When the (111) facet of Si (12.5-Å-thick slab passivated with hydrogen) is calculated with DFT-PBEsol, the centre-to-centre vertical distance between the film's highest and lowest atoms other than hydrogen is 10.14 Å and the closest contact distance among atoms other than hydrogen is 2.346 Å. When the (11-20) surface of wurtzite SiGe (P63mc) (5.9 Å film, hydrogen-capped) is calculated with DFT-PBEsol, the centre-to-centre vertical distance between the film's highest and lowest atoms other than hydrogen is 3.861 Å and the closest contact distance among atoms other than hydrogen is 2.389 Å. We ran DFT-PBE on the (0001) surface of 4H-Ge (P63/mmc) (20.0 Å film, hydrogen-capped) and found that its centre-to-centre vertical distance between the film's highest and lowest atoms other than hydrogen is 17.34 Å and its closest contact distance among atoms other than hydrogen is 2.477 Å.